Calculated properties

tin silicide (SnSi$_7$) [Pm] was studied in DFT-PBEsol, where its mean distance from the Sn site to its 4 nearest neighbours equals 2.536 Å.